Simulation summary

the reactant complex of the gas-phase reaction MoH2Cp2 + Si(CH3)(OSiH3)3 → MoH2(CH3)Cp + Si(OSiH3)3(cyclo[CHCHCHCHCH]) (singlet; second reactant: a molecular model of a methyl; surface modeled: a low-k organosilicate) was studied in PW6B95-D3(BJ)//ωB97X-D3(BJ) (remark: not checked against measurements), where its ΔH(298 K) relative to separated reactants equals -30.4 kJ/mol.
the product complex of the gas-phase protolysis Rh(EtCp)(CO)2 + CH3CH2OH → Rh(CH3CH2O)(CO)2 + EtCpH (singlet; EtCpH: 1-ethylcyclopentadiene) was studied in r²SCAN-D4//ωB97X-D3(BJ) (remark: not checked against measurements), where its ΔH(298 K) relative to separated reactants equals 52.7 kJ/mol.
an intermediate of the gas-phase ligand exchange Nb((CH3)3CN)(N(CH3)2)3 + Al(CH3)2Cl → Nb((CH3)3CN)(N(CH3)2)2Cl + Al(N(CH3)2)(CH3)2 (spin singlet, original and newly formed bonds coexisting) was studied in PBE0-D3(BJ)//ωB97X-D3(BJ) (remark: not checked against measurements), where its ΔH(298 K) relative to separated reactants equals -151.1 kJ/mol.
the product complex (PC) for Ta(CH3O)3(OH)2 + H2O → Ta(CH3O)2(OH)3 + CH3OH (protolysis, gas phase) (singlet state) was studied in PBE0-D3(BJ)//ωB97X-D3(BJ) (remark: not checked against measurements), where its ΔH(298 K) relative to separated reactants equals -34.1 kJ/mol.
Within PBE0-D3(BJ)//ωB97X-D3(BJ), the pre-reaction complex of the gas-phase ligand exchange Ti(C2H5)Cl3 + Zn(C2H5)2 → Ti(C2H5)2Cl2 + Zn(C2H5)Cl (singlet state) (remark: not checked against measurements) is found to have a ΔH(298 K) relative to separated reactants of -6.3 kJ/mol.
Within PW6B95-D3(BJ)//ωB97X-D3(BJ), the pre-reaction complex of the gas-phase ligand exchange NiCl2 + Al(C2H5)3 → Ni(C2H5)Cl + Al(C2H5)2Cl (triplet multiplicity) (remark: not checked against measurements) is found to have a ΔH(298 K) relative to separated reactants of -46.5 kJ/mol.
a gas-phase ligand-exchange intermediate (reactants CoCl2 + AlI3, products CoClI + AlClI2) (quartet, with both the old and the new bonds) was studied in PBE0-D3(BJ)//ωB97X-D3(BJ) (remark: not checked against measurements), where its ΔH(298 K) relative to separated reactants equals -164.8 kJ/mol.
Within PW6B95-D3(BJ)//ωB97X-D3(BJ), the reactant complex of the gas-phase insertion MoHCp(CO)3 + SiCl2 → Mo(SiHCl2)Cp(CO)3 (singlet state) (remark: not checked against measurements) is found to have a ΔH(298 K) relative to separated reactants of -46.0 kJ/mol.